Compound & Symmetry & System & Theory & Remark & Sole stable charge state q [e] \\
\hline
wurtzite OZn & P63mc, No. 186 & gallium–gallium defect pair (Ga_{Zn}–Ga_{Zn}) & HSE & shallow levels aren't counted & 2 \\